DFT results

1. tetragonal ordered CdTe₀.₅S₀.₅ (P4̄m2), electrons: r²SCAN + SOC thermoelectric power at 900 K and a carrier density of 1e+18 cm⁻³ -366 uV/K, thermoelectric power at 900 K and a carrier density of 1e+19 cm⁻³ -192 uV/K, thermoelectric power at 900 K and a carrier density of 1e+20 cm⁻³ -71 uV/K
2. CaMg2CrN4 (Pmn21), electrons: r²SCAN + SOC thermoelectric power at 900 K and a carrier density of 1e+18 cm⁻³ -823 uV/K, thermoelectric power at 900 K and a carrier density of 1e+19 cm⁻³ -624 uV/K, thermoelectric power at 900 K and a carrier density of 1e+20 cm⁻³ -426 uV/K, thermoelectric power at 900 K and a carrier density of 1e+21 cm⁻³ -228 uV/K
3. rhombohedral CuGeAsS (R3m), holes: r²SCAN + SOC (remark: The undoped crystal's own electrons and holes change the coefficient by 10 μV/K or more up to 10²⁰ per cm³ at 300 K, up to 10²⁰ at 600 K and up to 10²¹ at 900 K, and the second set's often at heavier doping and lower temperature too. Those values, of which some even have their sign reversed, hang on the overlap, and on giving electrons and holes the same relaxation time. r2SCAN can close a real gap. HSE06 gives these bands a gap of 0.40 eV) thermoelectric power at 900 K and a carrier density of 1e+18 cm⁻³ -81 uV/K, thermoelectric power at 900 K and a carrier density of 1e+19 cm⁻³ -77 uV/K, thermoelectric power at 900 K and a carrier density of 1e+20 cm⁻³ -32 uV/K, thermoelectric power at 900 K and a carrier density of 1e+21 cm⁻³ 94 uV/K
4. tetragonal BaCa₂Ti₂H₁₄ (I4/mmm), electrons: HSE06 + SOC thermoelectric power at 900 K and a carrier density of 1e+18 cm⁻³ -628 uV/K, thermoelectric power at 900 K and a carrier density of 1e+19 cm⁻³ -431 uV/K, thermoelectric power at 900 K and a carrier density of 1e+20 cm⁻³ -239 uV/K, thermoelectric power at 900 K and a carrier density of 1e+21 cm⁻³ -85 uV/K
5. rhombohedral ScInO₃ (R3̄), holes: r²SCAN + SOC thermoelectric power at 900 K and a carrier density of 1e+18 cm⁻³ 889 uV/K, thermoelectric power at 900 K and a carrier density of 1e+19 cm⁻³ 690 uV/K, thermoelectric power at 900 K and a carrier density of 1e+20 cm⁻³ 492 uV/K, thermoelectric power at 900 K and a carrier density of 1e+21 cm⁻³ 294 uV/K
6. orthorhombic Sr₂PdO₃ (Immm), electrons: HSE06 + SOC thermoelectric power at 900 K and a carrier density of 1e+18 cm⁻³ -708 uV/K, thermoelectric power at 900 K and a carrier density of 1e+19 cm⁻³ -509 uV/K, thermoelectric power at 900 K and a carrier density of 1e+20 cm⁻³ -311 uV/K, thermoelectric power at 900 K and a carrier density of 1e+21 cm⁻³ -118 uV/K
7. trigonal As₂Se₃ (P3̄m1), holes: HSE06 + SOC thermoelectric power at 900 K and a carrier density of 1e+18 cm⁻³ 262 uV/K, thermoelectric power at 900 K and a carrier density of 1e+19 cm⁻³ 522 uV/K, thermoelectric power at 900 K and a carrier density of 1e+20 cm⁻³ 336 uV/K, thermoelectric power at 900 K and a carrier density of 1e+21 cm⁻³ 153 uV/K
8. orthorhombic PbO (Pnma), electrons: r²SCAN + SOC thermoelectric power at 900 K and a carrier density of 1e+18 cm⁻³ -618 uV/K, thermoelectric power at 900 K and a carrier density of 1e+19 cm⁻³ -421 uV/K, thermoelectric power at 900 K and a carrier density of 1e+20 cm⁻³ -232 uV/K, thermoelectric power at 900 K and a carrier density of 1e+21 cm⁻³ -83 uV/K
9. Ca3Zr2O7 (Cmcm), electrons: r²SCAN + SOC thermoelectric power at 900 K and a carrier density of 1e+18 cm⁻³ -636 uV/K, thermoelectric power at 900 K and a carrier density of 1e+19 cm⁻³ -438 uV/K, thermoelectric power at 900 K and a carrier density of 1e+20 cm⁻³ -245 uV/K, thermoelectric power at 900 K and a carrier density of 1e+21 cm⁻³ -85 uV/K
10. CaNiF6 (R-3), holes: r²SCAN+U + SOC (remark: The holes are so heavy that they may hop rather than move in bands, which the calculation assumes) thermoelectric power at 900 K and a carrier density of 1e+18 cm⁻³ 906 uV/K, thermoelectric power at 900 K and a carrier density of 1e+19 cm⁻³ 708 uV/K, thermoelectric power at 900 K and a carrier density of 1e+20 cm⁻³ 509 uV/K, thermoelectric power at 900 K and a carrier density of 1e+21 cm⁻³ 311 uV/K
11. monoclinic RbBe₂F₅ (C2), electrons: r²SCAN + SOC thermoelectric power at 900 K and a carrier density of 1e+18 cm⁻³ -568 uV/K, thermoelectric power at 900 K and a carrier density of 1e+19 cm⁻³ -370 uV/K, thermoelectric power at 900 K and a carrier density of 1e+20 cm⁻³ -183 uV/K
12. orthorhombic SrSnO3 (Pnma), holes: r²SCAN + SOC thermoelectric power at 900 K and a carrier density of 1e+18 cm⁻³ 821 uV/K, thermoelectric power at 900 K and a carrier density of 1e+19 cm⁻³ 623 uV/K, thermoelectric power at 900 K and a carrier density of 1e+20 cm⁻³ 425 uV/K, thermoelectric power at 900 K and a carrier density of 1e+21 cm⁻³ 231 uV/K
13. BaAl4Sb2O12 (I4/m), holes: HSE06 + SOC thermoelectric power at 900 K and a carrier density of 1e+18 cm⁻³ 716 uV/K, thermoelectric power at 900 K and a carrier density of 1e+19 cm⁻³ 518 uV/K, thermoelectric power at 900 K and a carrier density of 1e+20 cm⁻³ 321 uV/K, thermoelectric power at 900 K and a carrier density of 1e+21 cm⁻³ 134 uV/K
14. orthorhombic LiTbO₂ (Pnma), holes: HSE06 thermoelectric power at 900 K and a carrier density of 1e+18 cm⁻³ 893 uV/K, thermoelectric power at 900 K and a carrier density of 1e+19 cm⁻³ 695 uV/K, thermoelectric power at 900 K and a carrier density of 1e+20 cm⁻³ 496 uV/K, thermoelectric power at 900 K and a carrier density of 1e+21 cm⁻³ 298 uV/K
15. monoclinic SrBiF₅ (C2/c), holes: r²SCAN + SOC thermoelectric power at 900 K and a carrier density of 1e+18 cm⁻³ 729 uV/K, thermoelectric power at 900 K and a carrier density of 1e+19 cm⁻³ 531 uV/K, thermoelectric power at 900 K and a carrier density of 1e+20 cm⁻³ 333 uV/K, thermoelectric power at 900 K and a carrier density of 1e+21 cm⁻³ 139 uV/K
16. tetragonal Ag₂CdO₄ (I4₁/a), electrons: r²SCAN + SOC (remark: The undoped crystal's own electrons and holes change the coefficient by 10 μV/K or more up to 10¹⁹ per cm³ at 900 K, and the second set's often at heavier doping and lower temperature too. Those values hang on the gap, and on giving electrons and holes the same relaxation time. r2SCAN usually makes a gap too narrow. HSE06 gives these bands a gap of 2.15 eV) thermoelectric power at 900 K and a carrier density of 1e+18 cm⁻³ -495 uV/K, thermoelectric power at 900 K and a carrier density of 1e+19 cm⁻³ -533 uV/K, thermoelectric power at 900 K and a carrier density of 1e+20 cm⁻³ -345 uV/K, thermoelectric power at 900 K and a carrier density of 1e+21 cm⁻³ -156 uV/K
17. monoclinic Ag₂HgSnTeS₃ (Cm), electrons: HSE06 + SOC thermoelectric power at 900 K and a carrier density of 1e+18 cm⁻³ -303 uV/K, thermoelectric power at 900 K and a carrier density of 1e+19 cm⁻³ -196 uV/K, thermoelectric power at 900 K and a carrier density of 1e+20 cm⁻³ -78 uV/K
18. tetragonal ZnCl₂ (I4̄2d), holes: r²SCAN + SOC thermoelectric power at 900 K and a carrier density of 1e+18 cm⁻³ 828 uV/K, thermoelectric power at 900 K and a carrier density of 1e+19 cm⁻³ 630 uV/K, thermoelectric power at 900 K and a carrier density of 1e+20 cm⁻³ 432 uV/K, thermoelectric power at 900 K and a carrier density of 1e+21 cm⁻³ 239 uV/K
19. tetragonal Hf₂Pd₂AlBi (I4̄2d), holes: HSE06 + SOC thermoelectric power at 900 K and a carrier density of 1e+18 cm⁻³ -79 uV/K, thermoelectric power at 900 K and a carrier density of 1e+19 cm⁻³ 204 uV/K, thermoelectric power at 900 K and a carrier density of 1e+20 cm⁻³ 331 uV/K, thermoelectric power at 900 K and a carrier density of 1e+21 cm⁻³ 149 uV/K
20. defect chalcopyrite CdGa2S4 (I-4), electrons: HSE06 + SOC thermoelectric power at 900 K and a carrier density of 1e+18 cm⁻³ -455 uV/K, thermoelectric power at 900 K and a carrier density of 1e+19 cm⁻³ -261 uV/K, thermoelectric power at 900 K and a carrier density of 1e+20 cm⁻³ -102 uV/K
21. trigonal Ca₅Ta₄O₁₅ (P3̄c1), electrons: HSE06 + SOC thermoelectric power at 900 K and a carrier density of 1e+18 cm⁻³ -757 uV/K, thermoelectric power at 900 K and a carrier density of 1e+19 cm⁻³ -559 uV/K, thermoelectric power at 900 K and a carrier density of 1e+20 cm⁻³ -364 uV/K, thermoelectric power at 900 K and a carrier density of 1e+21 cm⁻³ -187 uV/K
22. MgIn2O4 (Imma), electrons: r²SCAN + SOC thermoelectric power at 900 K and a carrier density of 1e+18 cm⁻³ -459 uV/K, thermoelectric power at 900 K and a carrier density of 1e+19 cm⁻³ -265 uV/K, thermoelectric power at 900 K and a carrier density of 1e+20 cm⁻³ -103 uV/K
23. Hg4TeSe2S (I-42m), electrons: r²SCAN + SOC (remark: The undoped crystal's own electrons and holes change the coefficient by 10 μV/K or more up to 10¹⁸ per cm³ at 300 K, up to 10¹⁹ at 600 K and up to 10¹⁹ at 900 K, and the second set's often at heavier doping and lower temperature too. Those values hang on the gap, and on giving electrons and holes the same relaxation time. r2SCAN usually makes a gap too narrow. HSE06 gives these bands a gap of 0.03 eV) thermoelectric power at 900 K and a carrier density of 1e+18 cm⁻³ -47 uV/K, thermoelectric power at 900 K and a carrier density of 1e+19 cm⁻³ -66 uV/K, thermoelectric power at 900 K and a carrier density of 1e+20 cm⁻³ -67 uV/K
24. orthorhombic LiLaGe₂ (Pnma), electrons: r²SCAN + SOC (remark: The undoped crystal's own electrons and holes change the coefficient by 10 μV/K or more up to 10²¹ per cm³ at 300 K, up to 10²¹ at 600 K and up to 10²¹ at 900 K, and the second set's often at heavier doping and lower temperature too. Those values, of which some even have their sign reversed, hang on the overlap, and on giving electrons and holes the same relaxation time. r2SCAN can close a real gap. HSE06 gives these bands no gap) thermoelectric power at 900 K and a carrier density of 1e+18 cm⁻³ -5 uV/K, thermoelectric power at 900 K and a carrier density of 1e+19 cm⁻³ -5 uV/K, thermoelectric power at 900 K and a carrier density of 1e+20 cm⁻³ -6 uV/K, thermoelectric power at 900 K and a carrier density of 1e+21 cm⁻³ -17 uV/K